First-principles data

Task: estimate the r2SCAN+D3(BJ)-ATM result for Sr2HfZrO6 (space group Cm).
Answer: formation energy per atom -3.54 eV per atom

Q: What does DFT (PBEsol) give for CsRbSn2F6 (space group Amm2)?
A: The formation energy per atom is -2.51 eV per atom.

Task: estimate the PET-MAD-S 1.6+D3(BJ) (machine-learned potential) result for LiBa2CuBi2 (space group P-6m2).
Answer: formation energy per atom -0.85 eV per atom

Q: What does PET-MAD-S 1.6 (machine-learned potential) give for Cu2Ag2Al (space group I4/mmm)?
A: The formation energy per atom is -0.06 eV per atom.

Task: estimate the PBEsol+D3(BJ) result for InSb3P2As2 (space group Cm) (remark: doubtful: it includes the strain energy of another functional's geometry).
Answer: formation energy per atom 0.18 eV per atom

Task: estimate the DFT (PBEsol) result for ordered CdSe0.8Te0.2 (space group I4/m).
Answer: formation energy per atom -0.42 eV per atom

Task: estimate the DFT (PBEsol) result for RbAu3Si (space group R3m).
Answer: formation energy per atom -0.20 eV per atom

Q: What does DFT-LDA give for Al6NP5 (space group Pmm2) (remark: doubtful: it includes the strain energy of another functional's geometry)?
A: The formation energy per atom is -0.67 eV per atom.

Q: What does PET-OMat-S (machine-learned potential) give for TaNi2Si2 (space group I4/mmm)?
A: The formation energy per atom is -0.51 eV per atom.

Q: What does rev-vdW-DF2 give for W2SnMoS8 (space group P3m1) (remark: doubtful: it includes the strain energy of another functional's geometry)?
A: The formation energy per atom is -0.71 eV per atom.

Q: What does HSE06 hybrid DFT give for Pb3STeSe (space group C2/m)?
A: The formation energy per atom is -0.52 eV per atom.

Q: What does DFT (PBEsol) give for AgCu5 (space group Cmmm)?
A: The formation energy per atom is 0.06 eV per atom.

Q: What does MACE-MPA-0+D3(BJ) (machine-learned potential) give for Sn5PbSiO8 (space group Imm2)?
A: The formation energy per atom is -1.77 eV per atom.

Q: What does PET-OMAD-S (machine-learned potential) give for In3P2Sb (space group P3m1)?
A: The formation energy per atom is -0.11 eV per atom.

Q: What does HSE06 hybrid DFT give for TaCr2N (space group Cmmm)?
A: The formation energy per atom is 0.15 eV per atom.

Task: estimate the HSE06+D3(BJ) result for Ti2SSeTe2 (space group P3m1).
Answer: formation energy per atom -1.12 eV per atom